{"compound": "Si3Ge (P-4m2) with N on 2.08% of the Si sites (7.5×10²⁰ cm⁻³)", "system": "ordered alloy, periodic array of neutral dopants, site beside 4 Si, at the undoped r2SCAN lattice, site symmetry m, no spin-orbit coupling", "method": "LAK on r²SCAN geometries", "remark": "not checked against measurements", "mag. moment/dopant [μ_B]": 1, "N local moment [μ_B]": 0.06, "local magnetic moment on the neighbors of N [μ_B]": 0.26}
{"compound": "GaN (space group P63mc) with 1.39% Ge occupancy of the N sites (6.1×10²⁰ Ge atoms per cm³)", "system": "periodic array of neutral dopants, at the undoped r2SCAN lattice, no spin-orbit coupling", "method": "r2SCAN meta-GGA", "remark": "not checked against measurements", "mag. moment/dopant [μ_B]": 1, "Ge local moment [μ_B]": 0.25, "local magnetic moment on the neighbors of Ge [μ_B]": 0.15}
{"compound": "β-Ga2O3 (C2/m) with Ta on 4.17% of the Ga sites (1.6×10²¹ cm⁻³)", "system": "periodic array of neutral dopants, site beside 6 O, at the undoped r2SCAN lattice, no spin-orbit coupling", "method": "r2SCAN meta-GGA", "remark": "not checked against measurements", "mag. moment/dopant [μ_B]": 1.02, "Ta local moment [μ_B]": 0.72, "local magnetic moment on the neighbors of Ta [μ_B]": 0.00}
{"compound": "Nb-doped ZnO (P63mc, 2.78% of Zn sites substituted, 1.2×10²¹ cm⁻³)", "system": "periodic array of neutral dopants, at the undoped r2SCAN lattice, site symmetry m, no spin-orbit coupling", "method": "HSE06 on r²SCAN geometries", "remark": "not checked against measurements; another form is close in energy, and other methods may prefer it", "mag. moment/dopant [μ_B]": 2.46, "Nb local moment [μ_B]": 1.51, "local magnetic moment on the neighbors of Nb [μ_B]": 0.09}
{"compound": "R3m-phase InGaZnO4 doped on the In site at Ti/(Ti + In) = 11.1 at.% (1.4×10²¹ Ti atoms/cm³)", "system": "crystal with Ga and Zn in separate layers, periodic array of neutral dopants, at the undoped r2SCAN lattice, no spin-orbit coupling", "method": "TASK on r²SCAN geometries", "remark": "not checked against measurements; dopant states pin the Fermi level, so the carrier count is an estimate", "mag. moment/dopant [μ_B]": 0.91, "Ti local moment [μ_B]": 0.81, "local magnetic moment on the neighbors of Ti [μ_B]": -0.09}
{"compound": "F-43m SiGe containing 7.3×10²⁰ cm⁻³ of N_Ge defects (3.12% of Ge sites)", "system": "ordered alloy, periodic array of neutral dopants, at the undoped r2SCAN lattice, site symmetry 3m, no spin-orbit coupling", "method": "TASK on r²SCAN geometries", "remark": "not checked against measurements", "mag. moment/dopant [μ_B]": 1, "N local moment [μ_B]": 0.05, "local magnetic moment on the neighbors of N [μ_B]": 0.29}